DFT results

The (010) surface of AuCdSn8 (C222) (11.8 Å film) was studied in PBEsol, where its mean distance to the nearest neighbour equals 2.845 Å, its distance between the film's outermost nuclei equals 8.768 Å and its shortest distance between two atoms equals 2.759 Å.
Within PBE, a (101)-oriented surface of L10 NiFe (10.3 Å thick) is found to have a mean distance to the nearest neighbour of 2.483 Å, a distance between the film's outermost nuclei of 8.173 Å and a shortest distance between two atoms of 2.473 Å.
An ultrathin sheet of orthorhombic SnO (#31) (4L) was studied in r²SCAN+rVV10, where its mean distance to the nearest neighbour equals 2.116 Å and its mean spacing of the layers equals 5.776 Å.
The (100) surface of TaMoN (P4/nmm) (7.7 Å film) was studied in PBE, where its mean distance to the nearest neighbour equals 2.116 Å, its distance between the film's outermost nuclei equals 6.181 Å and its shortest distance between two atoms equals 1.996 Å.
An ultrathin sheet of SbVTe2Se2 was studied in PBEsol, where its mean distance to the nearest neighbour equals 2.608 Å, its height between the outermost atoms equals 3.665 Å, its lattice constant a equals 3.531 Å, its lattice constant b equals 6.963 Å, its mean distance from Se to its 3 nearest neighbours equals 2.586 Å and its mean distance from Te to its 3 nearest neighbours equals 2.870 Å.
Within PBE, a (11-20)-oriented surface of rhombohedral Zr3NbC4 (#166) (8.2 Å thick) is found to have a mean distance to the nearest neighbour of 2.212 Å, a distance between the film's outermost nuclei of 6.489 Å and a shortest distance between two atoms of 2.085 Å.
Within PBE, the (11-20) surface of AlCu (P-6m2) (7.0 Å film) is found to have a mean distance to the nearest neighbour of 2.500 Å, a distance between the film's outermost nuclei of 5.646 Å and a shortest distance between two atoms of 2.478 Å.
Within PBE+D3(BJ), an ultrathin sheet of 2H ε-GaSe (1-layer slab) is found to have a mean distance to the nearest neighbour of 2.463 Å, a height between the outermost atoms of 4.815 Å and a lattice constant a of 3.772 Å.